Computed values

TaP (tantalum phosphide) [I41md], Te substituting for P, 1 of 18 replaced | hybrid DFT (HSE06) (remark: doubtful: it includes the strain energy of another functional's geometry) | substitution energy: 3.00 eV
GeSi3C [R-3m], (11-20) facet, thickness t = 3.6 Å | r2SCAN+SOC (remark: doubtful: it includes the strain energy of another functional's geometry) | surface energy: 0.92 J/m²
Ru3Ga2Al [Cmmm], (010) facet, thickness t = 12.7 Å | DFT (r2SCAN) | surface energy: 1.92 J/m²
MgLa2Cu4Si3 [P-4m2], Ca substituting for Mg, 1 of 4 replaced | r2SCAN+SOC (remark: doubtful: it includes the strain energy of another functional's geometry) | substitution energy: 0.69 eV
Ca2CuFeO3S, (100) slab, roughly 8 Å in thickness, outermost Fe sites occupied by Mn | DFT (r2SCAN) | ionisation energy: 3.71 eV
SrVSi2O7 [P21/m], Nb substituting for vanadium, 1 of 4 replaced | r2SCAN+rVV10 | maximum site-projected spin moment: 0.785 Bohr magnetons
Y2NiSi2 [C2/m], (010) facet, thickness t = 8.3 Å | DFT-PBEsol | D(E) averaged from about 0.2 eV below to about 0.2 eV above EF: 0.869 states/eV per atom
ScZr2Au6 [C2/m] | DFT-PBEsol | wavenumber of the lowest-lying optical phonon at the Brillouin zone centre (negative if imaginary): 33.32 1/cm
Bi4SnSiO10 [Cm] | evGW@r2SCAN | strong-absorption onset (α = 10 μm⁻¹): 4.852 eV | optical reflectivity at a wavelength of 589 nm: 12.96 % | refractive index at a wavelength of 589 nm: 2.125 | k (589 nm): 0.000 | refractive index at a wavelength of 193 nm: 2.671 | k (193 nm): 1.253
ZrTa2AlC2 [P63/mmc], Nb substituting for Zr, 1 in 8 | MS0 | D(E) averaged from about 0.4 eV below to about 0.4 eV above EF: 0.284 states/eV per atom
YbCo2 [Fd-3m], neutral Co-on-Yb antisite, 24-atom cell | DFT-PBEsol (remark: doubtful) | D(E) averaged from about 0.4 eV below to about 0.4 eV above EF: 2.544 states/eV per atom | M_tot per cell: 24.37 Bohr magnetons
wurtzite magnesium sulfide, (11-20) facet, thickness t = 6.0 Å | hybrid DFT (HSE06) | calculated energy gap: 4.28 eV